Q: What does HSE12s give for germanium at the tin position ($\mathrm{Ge_{Sn}}$) (site 2 of 3) in MgLa$_2$Sn$_8$ [Cmmm, orthorhombic] (site fraction 1/24)?
A: The electronic density of states near the Fermi level (within about 0.4 eV) is 0.443 states/eV per atom.

Task: estimate the SG4 result for ZrCoSi$_3$ [Cmmm, orthorhombic].
Answer: electronic density of states near the Fermi level (within about 0.4 eV) 0.329 states/eV per atom

Q: What does r2SCAN+rVV10 give for HfNiP [Pnma]?
A: The electronic density of states near the Fermi level (within about 0.4 eV) is 0.462 states/eV per atom.

Q: What does r2SCAN give for Zn substituting for Al (9-fold site) in LaIrAl6 [P4/mmm] (1 in 24)?
A: The electronic density of states near the Fermi level (within about 0.4 eV) is 0.316 states/eV per atom.

Q: What does r2SCAN give for iron at the tin position ($\mathrm{Fe_{Sn}}$) in fluorite-type PtSn$_2$ [Fm$\bar{3}$m, cubic] (site fraction 1/16)?
A: The electronic density of states near the Fermi level (within about 0.4 eV) is 0.333 states/eV per atom, the electron spin polarization in an energy window around E$_F$ is -10.10 %, the net spin magnetic moment per cell is 3.849 Bohr magnetons and the max. atomic spin moment m$_s$ is 3.414 Bohr magnetons.

Q: What does mTASK give for praseodymium at the lanthanum position ($\mathrm{Pr_{La}}$) (4-fold site) in La$_4$SbN$_2$ [Cmcm, orthorhombic] (with 12.5% praseodymium) (remark: doubtful: the cells may be in different spin or electronic states, so their differences needn't come from the stated change)?
A: The electronic density of states near the Fermi level (within about 0.4 eV) is 0.377 states/eV per atom, the electron spin polarization in an energy window around E$_F$ is 91.33 % and the net spin magnetic moment per cell is 7.941 Bohr magnetons.

Q: What does HSE06 give for a neutral osmium-on-germanium antisite ($\mathrm{Os_{Ge}}$) (next to 6 Os and 3 Sc) in ScOsGe [P$\bar{6}$2m, hexagonal] (calculated in a cell of 27 atoms)?
A: The electronic density of states near the Fermi level (within about 0.4 eV) is 0.290 states/eV per atom.

Q: What does r2SCAN+SOC give for arsenic at the antimony position ($\mathrm{As_{Sb}}$) (4-fold site) in Ca$_2$IrNi$_4$Sb$_3$ [C222, orthorhombic] (site fraction 1/9)?
A: The electronic density of states near the Fermi level (within about 0.4 eV) is 0.781 states/eV per atom.

Task: estimate the r2SCAN+rVV10 result for a neutral native lead interstitial ($\mathrm{Pb_{i}}$) in IrCoPbO$_6$ [P312, trigonal] (calculated in a cell of 27 atoms).
Answer: electronic density of states near the Fermi level (within about 0.4 eV) 0.423 states/eV per atom

Task: estimate the r2SCAN result for ZrTa3C4 [R-3m].
Answer: electronic density of states near the Fermi level (within about 0.4 eV) 0.283 states/eV per atom

Q: What does HSE12s give for Ti$_4$Co$_7$Si$_6$ [Im$\bar{3}$m, cubic]?
A: The electronic density of states near the Fermi level (within about 0.4 eV) is 0.737 states/eV per atom.

Task: estimate the HSE06 result for Au4InBi [Cmcm] (remark: doubtful: it relaxed to a cell whose proportions differ from the given one's by over 8%).
Answer: electronic density of states near the Fermi level (within about 0.4 eV) 0.285 states/eV per atom